DFT results

Crystal & System & Theory & Remark & Solution energy (taking up β-Ga2O3 and NH3 and giving off wurtzite ZnO and H2O) [eV per Ga] \\
\hline
unsupported (0001) nanosheet of 7 cation layers taken from the wurtzite polymorph of ZnO (P6_3mc) & 2×2 cell, with 2 × (OH⁻ added on the positive face and H⁺ added on the negative face), doped with 1 Ga for Zn and 1 N for O per 36 Å² cell, dopants in the outermost cation layer at the polarization's negative face & r2SCAN on r2SCAN+rVV10 geometries & not checked against measurements & 0.195 \\